Simulation summary

When USc3Tl3Se8 (space group R-3m) is calculated with r2SCAN+rVV10, the electron effective mass m$_n$* (density of states) is 6.6 m₀, the effective density of states in the conduction band at 300 K is 4.3e+20 cm^-3, the separation between the lowest conduction band and the next one of the same spin is 0.16 eV, the effective mass of holes is 1.2 m₀, the DOS effective mass m*$_{DOS}$ (holes) is 0.85 m₀ and the hole effective density of states (Nv) at 300 K is 2e+19 cm^-3.

When C$_{15}$H$_{13}$N$_3$ (space group P2$_1$) is calculated with r2SCAN+rVV10, the electron effective mass m$_n$* (density of states) is 3.2 m₀, the effective density of states in the conduction band at 300 K is 1.4e+20 cm^-3, the CB1–CB2 separation is 0.00 eV, the effective mass of holes is 13 m₀, the DOS effective mass m*$_{DOS}$ (holes) is 8.3 m₀ and the hole effective density of states (Nv) at 300 K is 6e+20 cm^-3.

When CCa$_{10}$O$_{27}$P$_6$ (space group P1) is calculated with r2SCAN, the electron effective mass m$_n$* (density of states) is 0.64 m₀, the effective density of states in the conduction band at 300 K is 1.3e+19 cm^-3, the CB1–CB2 separation is 0.37 eV, the DOS effective mass m*$_{DOS}$ (holes) is 19 m₀, the hole effective density of states (Nv) at 300 K is 2.1e+21 cm^-3 and the E(VB) − E(VB−1) is 0.16 eV.

We ran r2SCAN on genthelvite (Be$_3$O$_{12}$SSi$_3$Zn$_4$) and found that its electron effective mass m$_n$* (density of states) is 0.44 m₀, its effective density of states in the conduction band at 300 K is 7.3e+18 cm^-3, its CB1–CB2 separation is 1.74 eV, its effective mass of holes is 31 m₀, its DOS effective mass m*$_{DOS}$ (holes) is 33 m₀ and its hole effective density of states (Nv) at 300 K is 4.7e+21 cm^-3.

We ran r2SCAN+rVV10 on C$_6$H$_6$N$_4$O$_2$ (space group P$\bar{1}$) and found that its electron effective mass m$_n$* (density of states) is 4.0 m₀, its effective density of states in the conduction band at 300 K is 2e+20 cm^-3, its CB1–CB2 separation is 0.07 eV, its effective mass of holes is 7.3 m₀, its DOS effective mass m*$_{DOS}$ (holes) is 9.6 m₀ and its hole effective density of states (Nv) at 300 K is 7.4e+20 cm^-3.

When thallium titanium sulfide (Tl$_4$TiS$_4$) (space group P2$_1$/c) is calculated with r2SCAN+rVV10, the electron effective mass m$_n$* (density of states) is 7.0 m₀, the effective density of states in the conduction band at 300 K is 4.7e+20 cm^-3, the CB1–CB2 separation is 0.00 eV, the effective mass of holes is 3.2 m₀, the DOS effective mass m*$_{DOS}$ (holes) is 5.8 m₀ and the hole effective density of states (Nv) at 300 K is 3.5e+20 cm^-3.

We ran r2SCAN+rVV10 on cesium magnesium cadmium chloride (Cs$_3$MgCd$_2$Cl$_9$) (space group P$\bar{3}$m1) and found that its electron effective mass m$_n$* (density of states) is 0.32 m₀, its effective density of states in the conduction band at 300 K is 4.6e+18 cm^-3, its CB1–CB2 separation is 2.58 eV, its effective mass of holes is 2.9 m₀, its DOS effective mass m*$_{DOS}$ (holes) is 10 m₀ and its hole effective density of states (Nv) at 300 K is 8.1e+20 cm^-3.

When uranium vanadium oxide (UVO$_5$) (space group Pbcm) is calculated with r2SCAN+U, the electron effective mass m$_n$* (density of states) is 3.7 m₀, the effective density of states in the conduction band at 300 K is 1.8e+20 cm^-3, the separation between the lowest conduction band and the next one of the same spin is 0.00 eV, the DOS effective mass m*$_{DOS}$ (holes) is 26 m₀, the hole effective density of states (Nv) at 300 K is 3.4e+21 cm^-3 and the spacing between the uppermost valence band and the next one of like spin is 0.00 eV.

When rubidium cadmium phosphide (RbCd$_4$P$_3$) (space group R$\bar{3}$m) is calculated with r2SCAN+rVV10, the electron effective mass m$_n$* (density of states) is 0.10 m₀, the effective density of states in the conduction band at 300 K is 8e+17 cm^-3, the CB1–CB2 separation is 0.79 eV, the effective mass of holes is 0.47 m₀, the DOS effective mass m*$_{DOS}$ (holes) is 0.96 m₀ and the hole effective density of states (Nv) at 300 K is 2.3e+19 cm^-3.

When manganese fluoride (MnF$_2$) (space group Pa$\bar{3}$) is calculated with r2SCAN+U, the electron effective mass m$_n$* (density of states) is 0.51 m₀, the effective density of states in the conduction band at 300 K is 9.1e+18 cm^-3, the separation between the lowest conduction band and the next one of the same spin is 1.70 eV, the effective mass of holes is 3.1 m₀, the DOS effective mass m*$_{DOS}$ (holes) is 4.7 m₀ and the hole effective density of states (Nv) at 300 K is 2.5e+20 cm^-3.

We ran r2SCAN+rVV10 on yttrium silver bismuth sulfide (Y$_4$AgBiS$_8$) (space group R3m) and found that its electron effective mass m$_n$* (density of states) is 1.2 m₀, its effective density of states in the conduction band at 300 K is 3.1e+19 cm^-3, its CB1–CB2 separation is 0.00 eV, its effective mass of holes is 1.0 m₀, its DOS effective mass m*$_{DOS}$ (holes) is 2.8 m₀ and its hole effective density of states (Nv) at 300 K is 1.2e+20 cm^-3.

When Mn2O(BO3) (space group P21/c) is calculated with r2SCAN+U, the electron effective mass m$_n$* (density of states) is 13 m₀, the effective density of states in the conduction band at 300 K is 1.1e+21 cm^-3, the separation between the lowest conduction band and the next one of the same spin is 0.00 eV, the effective mass of holes is 7.5 m₀, the DOS effective mass m*$_{DOS}$ (holes) is 10 m₀ and the hole effective density of states (Nv) at 300 K is 7.9e+20 cm^-3.

We ran r2SCAN on Cl$_4$H$_2$KTl (space group I422) and found that its electron effective mass m$_n$* (density of states) is 1.1 m₀, its effective density of states in the conduction band at 300 K is 2.8e+19 cm^-3, its CB1–CB2 separation is 0.75 eV, its effective mass of holes is 0.81 m₀, its DOS effective mass m*$_{DOS}$ (holes) is 0.79 m₀ and its hole effective density of states (Nv) at 300 K is 1.8e+19 cm^-3.

When rubidium uranium plutonium telluride (Rb$_2$U$_2$PuTe$_6$) (space group C2/m) is calculated with r2SCAN+rVV10, the electron effective mass m$_n$* (density of states) is 5.3 m₀, the effective density of states in the conduction band at 300 K is 3.1e+20 cm^-3, the separation between the lowest conduction band and the next one of the same spin is 0.19 eV, the effective mass of holes is 3.8 m₀, the DOS effective mass m*$_{DOS}$ (holes) is 7.4 m₀ and the hole effective density of states (Nv) at 300 K is 5.1e+20 cm^-3.

When CsGeP (space group P6$_3$mc) is calculated with r2SCAN+rVV10, the electron effective mass m$_n$* (density of states) is 1.9 m₀, the effective density of states in the conduction band at 300 K is 6.6e+19 cm^-3, the CB1–CB2 separation is 0.00 eV, the effective mass of holes is 0.40 m₀, the DOS effective mass m*$_{DOS}$ (holes) is 0.90 m₀ and the hole effective density of states (Nv) at 300 K is 2.2e+19 cm^-3.

We ran r2SCAN+rVV10 on C$_{17}$H$_{18}$N$_2$O (space group P$\bar{1}$) and found that its electron effective mass m$_n$* (density of states) is 12 m₀, its effective density of states in the conduction band at 300 K is 9.8e+20 cm^-3, its CB1–CB2 separation is 0.01 eV, its effective mass of holes is 4.0 m₀, its DOS effective mass m*$_{DOS}$ (holes) is 4.0 m₀ and its hole effective density of states (Nv) at 300 K is 2e+20 cm^-3.

We ran r2SCAN+rVV10 on Al$_2$Mg$_2$S$_2$Se$_3$ (space group P$\bar{3}$m1) and found that its electron effective mass m$_n$* (density of states) is 1.3 m₀, its effective density of states in the conduction band at 300 K is 3.6e+19 cm^-3, its CB1–CB2 separation is 0.02 eV, its effective mass of holes is 1.4 m₀, its DOS effective mass m*$_{DOS}$ (holes) is 2.9 m₀ and its hole effective density of states (Nv) at 300 K is 1.2e+20 cm^-3.

We ran r2SCAN on Ba$_3$Cu$_2$O$_{10}$PtY$_2$ (space group C2/m) and found that its electron effective mass m$_n$* (density of states) is 22 m₀, its effective density of states in the conduction band at 300 K is 2.6e+21 cm^-3, its separation between the lowest conduction band and the next one of the same spin is 1.15 eV, its effective mass of holes is 6.7 m₀, its DOS effective mass m*$_{DOS}$ (holes) is 5.8 m₀ and its hole effective density of states (Nv) at 300 K is 3.5e+20 cm^-3.

We ran r2SCAN+U+rVV10 on rubidium cadmium manganese bromide (RbCdMnBr$_5$) (space group C2/c) and found that its electron effective mass m$_n$* (density of states) is 0.49 m₀, its effective density of states in the conduction band at 300 K is 8.7e+18 cm^-3, its separation between the lowest conduction band and the next one of the same spin is 0.47 eV, its effective mass of holes is 5.1 m₀, its DOS effective mass m*$_{DOS}$ (holes) is 4.9 m₀ and its hole effective density of states (Nv) at 300 K is 2.7e+20 cm^-3.

When ErMoNaO$_8$W (space group I$\bar{4}$) is calculated with r2SCAN, the electron effective mass m$_n$* (density of states) is 4.6 m₀, the effective density of states in the conduction band at 300 K is 2.5e+20 cm^-3, the CB1–CB2 separation is 0.48 eV, the effective mass of holes is 3.4 m₀, the DOS effective mass m*$_{DOS}$ (holes) is 7.0 m₀ and the hole effective density of states (Nv) at 300 K is 4.6e+20 cm^-3.

When lead indium chromium fluoride (PbInCrF$_6$) (space group P$\bar{3}$1c) is calculated with r2SCAN+U, the electron effective mass m$_n$* (density of states) is 2.0 m₀, the effective density of states in the conduction band at 300 K is 7.2e+19 cm^-3, the separation between the lowest conduction band and the next one of the same spin is 0.19 eV, the energy distance to the bottom of the conduction band of opposite spin is 0.17 eV, the effective mass of holes is 4.3 m₀ and the DOS effective mass m*$_{DOS}$ (holes) is 4.5 m₀.

We ran r2SCAN on strontium silver copper fluoride (SrAg$_2$CuF$_6$) (space group P2$_1$/c) and found that its electron effective mass m$_n$* (density of states) is 11 m₀, its effective density of states in the conduction band at 300 K is 8.7e+20 cm^-3, its separation between the lowest conduction band and the next one of the same spin is 0.00 eV, its energy distance to the bottom of the conduction band of opposite spin is 0.69 eV, its effective mass of holes is 16 m₀ and its DOS effective mass m*$_{DOS}$ (holes) is 9.6 m₀.

When radium manganese zirconium oxide (Ra$_2$MnZrO$_6$) (space group Fm$\bar{3}$m) is calculated with r2SCAN+U, the electron effective mass m$_n$* (density of states) is 8.7 m₀, the effective density of states in the conduction band at 300 K is 6.4e+20 cm^-3, the separation between the lowest conduction band and the next one of the same spin is 0.00 eV, the effective mass of holes is 3.2 m₀, the DOS effective mass m*$_{DOS}$ (holes) is 13 m₀ and the hole effective density of states (Nv) at 300 K is 1.2e+21 cm^-3.

When rubidium potassium aluminum hydride (Rb$_2$KAlH$_6$) (space group Fm$\bar{3}$m) is calculated with r2SCAN, the electron effective mass m$_n$* (density of states) is 0.40 m₀, the effective density of states in the conduction band at 300 K is 6.4e+18 cm^-3, the CB1–CB2 separation is 2.19 eV, the effective mass of holes is 8.7 m₀, the DOS effective mass m*$_{DOS}$ (holes) is 21 m₀ and the hole effective density of states (Nv) at 300 K is 2.4e+21 cm^-3.

When C$_6$H$_{18}$MgN$_4$O$_{12}$S$_2$ (space group P$\bar{1}$) is calculated with r2SCAN+rVV10, the electron effective mass m$_n$* (density of states) is 8.2 m₀, the effective density of states in the conduction band at 300 K is 5.9e+20 cm^-3, the CB1–CB2 separation is 0.20 eV, the effective mass of holes is 23 m₀, the DOS effective mass m*$_{DOS}$ (holes) is 14 m₀ and the hole effective density of states (Nv) at 300 K is 1.3e+21 cm^-3.

We ran r2SCAN+rVV10 on potassium thallium gallium bromide (K$_2$TlGaBr$_4$) (space group P2/m) and found that its electron effective mass m$_n$* (density of states) is 0.49 m₀, its effective density of states in the conduction band at 300 K is 8.6e+18 cm^-3, its CB1–CB2 separation is 0.64 eV, its effective mass of holes is 4.4 m₀, its DOS effective mass m*$_{DOS}$ (holes) is 8.5 m₀ and its hole effective density of states (Nv) at 300 K is 6.2e+20 cm^-3.

We ran r2SCAN on BiNiIO6 (space group P-31c) and found that its electron effective mass m$_n$* (density of states) is 1.5 m₀, its effective density of states in the conduction band at 300 K is 4.6e+19 cm^-3, its separation between the lowest conduction band and the next one of the same spin is 0.00 eV, its effective mass of holes is 1.7 m₀, its DOS effective mass m*$_{DOS}$ (holes) is 2.4 m₀ and its hole effective density of states (Nv) at 300 K is 9.5e+19 cm^-3.

When potassium gold indium chloride (K$_2$AuInCl$_6$) (space group P1) is calculated with r2SCAN+rVV10, the electron effective mass m$_n$* (density of states) is 0.65 m₀, the effective density of states in the conduction band at 300 K is 1.3e+19 cm^-3, the CB1–CB2 separation is 1.41 eV, the effective mass of holes is 5.6 m₀, the DOS effective mass m*$_{DOS}$ (holes) is 7.7 m₀ and the hole effective density of states (Nv) at 300 K is 5.4e+20 cm^-3.

We ran r2SCAN+rVV10 on the La-Ag-Bi compound La$_3$Ag$_3$Bi$_4$ (space group I$\bar{4}$3d) and found that its electron effective mass m$_n$* (density of states) is 0.53 m₀, its effective density of states in the conduction band at 300 K is 9.6e+18 cm^-3, its CB1–CB2 separation is 0.00 eV, its effective mass of holes is 0.99 m₀, its DOS effective mass m*$_{DOS}$ (holes) is 5.1 m₀ and its hole effective density of states (Nv) at 300 K is 2.9e+20 cm^-3.

When CdGa2Br6 (space group C2/c) is calculated with r2SCAN+rVV10, the electron effective mass m$_n$* (density of states) is 1.5 m₀, the effective density of states in the conduction band at 300 K is 4.5e+19 cm^-3, the CB1–CB2 separation is 0.35 eV, the effective mass of holes is 2.2 m₀, the DOS effective mass m*$_{DOS}$ (holes) is 4.0 m₀ and the hole effective density of states (Nv) at 300 K is 2e+20 cm^-3.

We ran r2SCAN+rVV10 on C$_{12}$H$_{19}$NO$_3$ (space group P1) and found that its electron effective mass m$_n$* (density of states) is 7.2 m₀, its effective density of states in the conduction band at 300 K is 4.8e+20 cm^-3, its CB1–CB2 separation is 0.06 eV, its effective mass of holes is 35 m₀, its DOS effective mass m*$_{DOS}$ (holes) is 13 m₀ and its hole effective density of states (Nv) at 300 K is 1.1e+21 cm^-3.

When C$_{13}$H$_{19}$NO (space group Cc) is calculated with r2SCAN+rVV10, the electron effective mass m$_n$* (density of states) is 1.8 m₀, the effective density of states in the conduction band at 300 K is 6.1e+19 cm^-3, the CB1–CB2 separation is 0.27 eV, the effective mass of holes is 9.0 m₀, the DOS effective mass m*$_{DOS}$ (holes) is 6.7 m₀ and the hole effective density of states (Nv) at 300 K is 4.3e+20 cm^-3.